{"compound": "interstitial H near the Ge(001)/GeO2 interface", "system": "1.7 Å into the amorphous GeO2 from interface 1, bonded to 1 O at charge +1, bonded to 1 H at charge -1, Fermi level at the VBM of Ge, against H2 molecules", "method": "HISS", "remark": "one site in one model; its rebonding leaves an atom further out short of a bond; the defect moves or rebonds away from this site; its depth differs with its charge; not checked against measurements", "formation energy (q = -1) [eV]": 1.17}